r²SCAN + one-dimensional multiphonon theory with HSE06 coupling predicts that interstitial C in monoclinic ZrO2 (net spin moment: 0 μB for charge +2, 1 μB for charge +1) (remark: one charge is never the lowest (negative U); the host also self-traps holes; depends on where the coupling is taken; such values missed their lab check badly, and real capture can be far faster) has a direct multiphonon hole capture cross-section at 300 K, charge state +1 of 1.4e-19 cm².

HISS + one-dimensional multiphonon theory with HSE06 coupling predicts that a N self-interstitial in AlN (net spin moment: 1 μB for charge +2, 2 μB for charge +1) (remark: other routes probably dominate; depends on where the coupling is taken; such values missed their lab check badly, and real capture can be far faster) has a direct multiphonon hole capture cross-section at 300 K, charge state +1 of 2.8e-20 cm².

HSE06 + one-dimensional multiphonon theory gives a Co-on-Ti substitution in rutile (TiO2) (M_tot = 1 μ_B at q = 0, M_tot = 2 μ_B at q = -1, metastable state at q = -1) (remark: the same atoms are lower as another defect; a lower electronic state was found; depends on the cell's size; the host also self-traps holes; other routes probably dominate; depends on where the coupling is taken; such values missed their lab check badly, and real capture can be far faster) a direct multiphonon hole capture cross-section at 300 K, charge state -1 of 6e-19 cm², a direct multiphonon hole capture cross-section at 150 K, charge state -1 of 8.1e-19 cm², a direct multiphonon hole capture cross-section at 450 K, charge state -1 of 5e-19 cm², a direct multiphonon hole capture coefficient at 300 K for the defect in charge state -1 of 4.3e-12 cm³/s and a thermal activation energy of σ_p near 300 K, hole capture by the defect in charge state -1 of -0.01 eV.

DD-r²SCAN + one-dimensional multiphonon theory with HSE06 coupling gives F on C's site next to a vacancy of C in 4H-SiC (space group P63mc) (on the hexagonal site of C and the quasi-cubic site of C, net spin 0 μB at charge +1 and 1 μB at charge 0, in a metastable form at charge 0) (remark: it has rearranged away from the named sites; from an extrapolated curve; such values missed their lab check badly, and real capture can be far faster) a σ_n(T = 300 K) for direct multiphonon capture of an electron at a defect of charge +1 of 1.6e-15 cm².

HISS + one-dimensional multiphonon theory with HSE06 coupling predicts that the N-H pair (N(O)–H(i)) in monoclinic InGaZnO4 (space group P2/m) (cation-ordered model, O sublattice site surrounded by 2 Ga + 2 Zn at 2.03 Å on average, spin moment 1 μB at charge +1 and 0 μB at charge 0, higher-energy local minimum at charge 0) (remark: one charge is never the lowest (negative U); the pair isn't bound at some charges; depends on where the coupling is taken; such values missed their lab check badly, and real capture can be far faster) has a σ_n(T = 300 K) for direct multiphonon capture of an electron at a defect of charge +1 of 4e-15 cm² and a direct multiphonon hole capture cross-section at 300 K, charge state 0 of 4.2e-16 cm².

r²SCAN + one-dimensional multiphonon theory with HSE06 coupling predicts that the C-vacancy pair (C(O)–V(O)) in alpha-Al2O3 (M_tot = 1 μ_B at q = +1, M_tot = 0 μ_B at q = 0, metastable state at q = +1) (remark: other routes probably dominate; such values missed their lab check badly, and real capture can be far faster) has a direct multiphonon hole capture cross-section at 300 K, charge state 0 of 3.3e-22 cm².

HISS + one-dimensional multiphonon theory with HSE06 coupling gives the Au-Li pair (Au(Si)–Li(i)) in Si (net spin moment: 3 μB for charge +1, 2 μB for charge 0) (remark: the spin is unsure; from an extrapolated curve; such values missed their lab check badly, and real capture can be far faster) a direct multiphonon hole capture cross-section at 300 K, charge state 0 of 2.3e-16 cm².

HISS + one-dimensional multiphonon theory with HSE06 coupling predicts that the Sc-F pair (Sc(Ga)–F(i)) in GaN (net spin moment: 1 μB for charge 0, 0 μB for charge -1) (remark: one charge is never the lowest (negative U); one vibration describes it poorly; from an extrapolated curve; other routes probably dominate; such values missed their lab check badly, and real capture can be far faster) has a direct multiphonon hole capture cross-section at 300 K, charge state -1 of 1.6e-15 cm².

DD-r²SCAN + one-dimensional multiphonon theory with HSE06 coupling gives the Ti-N pair (Ti(Hf)–N(i)) in baddeleyite-type HfO2 (M_tot = 0 μ_B at q = -1, M_tot = 1 μ_B at q = -2, metastable state at q = -2) (remark: one charge is never the lowest (negative U); one vibration describes it poorly; such values missed their lab check badly, and real capture can be far faster) a σ_n(T = 300 K) for direct multiphonon capture of an electron at a defect of charge -1 of 2e-20 cm².

HSE06 + one-dimensional multiphonon theory gives the Sc-vacancy pair (Sc(Hf)–V(O)) in HfZrO4 (space group Pc) (O site, 2 Hf + 2 Zr neighbours at a mean 2.19 Å, net moment 1 μB at charge 0 and 0 μB at charge -1, metastable form at charge 0) (remark: such values missed their lab check badly, and real capture can be far faster) a σ_n(T = 300 K) for direct multiphonon capture of an electron at a defect of charge 0 of 3.6e-17 cm², a σ_n(T = 150 K) for direct multiphonon capture of an electron at a defect of charge 0 of 2.7e-17 cm², a σ_n(T = 450 K) for direct multiphonon capture of an electron at a defect of charge 0 of 5.2e-17 cm², an electron trapping coefficient at 300 K via direct multiphonon emission, trap charge state 0 prior to capture of 3.1e-10 cm³/s and an apparent activation energy for thermally activated electron capture, from σ_n(T) near 300 K, capture at charge 0 of 0.02 eV.

r²SCAN + one-dimensional multiphonon theory with HSE06 coupling predicts that the C-Li pair (C(O)–Li(i)) in α-quartz SiO2 (M_tot = 2 μ_B at q = +1, M_tot = 1 μ_B at q = 0, metastable state at q = +1) (remark: the pair isn't bound at some charges; from an extrapolated curve; depends on where the coupling is taken; such values missed their lab check badly, and real capture can be far faster) has a direct multiphonon hole capture cross-section at 300 K, charge state 0 of 8.7e-15 cm².

HSE06 + one-dimensional multiphonon theory gives the Mg-vacancy pair (Mg(In)–V(In)) in bixbyite In2O3 (first In site 6-coordinate by O, mean 2.18 Å, second In site 6-coordinate by O, mean 2.19 Å, spin-only moments 3 μB (charge +1) and 2 μB (charge 0)) (remark: the same atoms are lower as another defect; the carrier changes its orbital on the way; the host also self-traps holes; from an extrapolated curve; such values missed their lab check badly, and real capture can be far faster) a direct multiphonon hole capture cross-section at 300 K, charge state 0 of 4.5e-15 cm², a direct multiphonon hole capture cross-section at 150 K, charge state 0 of 7.4e-15 cm², a direct multiphonon hole capture cross-section at 450 K, charge state 0 of 3.2e-15 cm², a direct multiphonon hole capture coefficient at 300 K for the defect in charge state 0 of 2.4e-08 cm³/s and a thermal activation energy of σ_p near 300 K, hole capture by the defect in charge state 0 of -0.02 eV.